Computed values

Crystal & Space group & Functional & Volume [A^3/atom] \\
\hline
Pd$_{5}$ZrAs & P4/mmm & PET-OMat-S (machine-learned potential) & 16.7 \\
Au$_{2}$BeBr$_{4}$ & I$\bar{4}$2m & PET-OMAD-S (machine-learned potential) & 27.7 \\